Relaxed structures from a DFT study of the reaction HF* → F* + H* on Si-terminated Mo3Si(110) precovered with 17.7 F per nm²

They can include metastable forms and reference structures, such as a clean host or a free molecule. Learned potentials proposed many of the starting structures, and made any amorphous part.

A slab (F24Mo48Si24), relaxed in rev-vdW-DF2 with the first 32 atoms held:
96
Lattice="11.9807 0 0 -3.9936 11.2955 0 0 0 22.5" pbc="T T F"
Si 5.99 0 6
Si 9.984 1.412 6
Si 1.997 2.824 6
Si 5.99 4.236 6
Si -1.997 5.648 6
Si 1.997 7.06 6
Si 5.99 8.472 6
Si -1.997 9.884 6
Mo 0.499 0.706 6.865
Mo 3.494 0.706 6.865
Mo -0.499 3.53 6.865
Mo 8.486 3.53 6.865
Mo 4.493 6.354 6.865
Mo 7.488 6.354 6.865
Mo 0.499 9.178 6.865
Mo 3.494 9.178 6.865
Mo 7.987 0.706 7.729
Mo 5.99 2.118 7.729
Mo 3.994 3.53 7.729
Mo 1.997 4.942 7.729
Mo 0 6.354 7.729
Mo -1.997 7.766 7.729
Mo 7.987 9.178 7.729
Mo 5.99 10.589 7.729
Mo 1.498 2.118 8.594
Mo 10.483 2.118 8.594
Mo 6.489 4.942 8.594
Mo 9.485 4.942 8.594
Mo 2.496 7.766 8.594
Mo 5.491 7.766 8.594
Mo -1.498 10.589 8.594
Mo 1.498 10.589 8.594
Si 4.011 1.415 9.423
Si 7.96 2.824 9.413
Si 0.01 4.245 9.424
Si 3.989 5.628 9.418
Si 8.004 7.083 9.402
Si -0.009 8.483 9.425
Si 4.004 9.866 9.429
Si 7.979 11.291 9.426
Mo 9.463 0.638 10.369
Mo 6.553 0.768 10.383
Mo 5.439 3.462 10.403
Mo 2.527 3.592 10.394
Mo 1.448 6.283 10.389
Mo -1.465 6.408 10.368
Mo -2.527 9.13 10.385
Mo 6.526 9.237 10.371
Mo 9.978 3.501 11.024
Mo 6.004 6.375 11.038
Mo 2 9.164 11
Mo 2.001 0.691 11.057
Mo 8.039 4.981 11.139
Mo 0.01 2.121 11.156
Mo 3.977 7.695 11.21
Mo 0.038 10.633 11.226
Mo -0.348 7.844 11.945
Mo 4.309 10.494 11.948
Mo 4.258 1.992 11.996
Mo 7.724 2.237 11.967
Mo 0.283 4.845 11.986
Mo 3.622 5.086 12.001
Mo 8.28 7.66 11.956
Mo 7.648 10.705 11.982
Si 6.185 4.274 12.697
Si 10.445 1.807 13.201
F 2.015 9.003 13.216
Si -1.478 10.253 13.227
Si 1.404 2.48 13.257
Si 5.414 8.103 13.251
Si 9.186 5.324 13.35
Si 2.585 7.321 13.548
F 7.027 8.603 13.533
F 3.029 2.848 13.641
F 0.906 6.974 13.626
Si 1.267 11.031 13.558
F 2.941 11.25 13.564
F 8.825 1.458 13.663
F -1.148 5.447 13.674
F -3.082 10.038 13.695
F 10.854 0.268 13.842
F 6.841 3.087 13.771
F -1.072 8.702 13.846
F 0.945 4.003 13.883
F 5.082 4.663 13.87
F 2.846 5.647 13.904
F 8.905 6.919 13.913
F 4.891 9.592 13.911
F 4.981 1.355 13.961
F 10.695 2.713 14.5
F -1.132 11.117 14.544
F 1.112 1.622 14.574
F 5.405 7.169 14.555
F 8.726 4.587 14.69
F 1.178 10.409 15.026
F 2.887 7.765 15.053
